Computed values

Formula	Space group	Method	Hole self-trapping energy [eV]	Depth of the self-trapped hole's level [eV]
potassium hexafluorobismuthate(V) (KBiF6)	R-3m	r2SCAN	1.28	3.73
NaMoO6P	Fddd	r2SCAN	1.06	2.59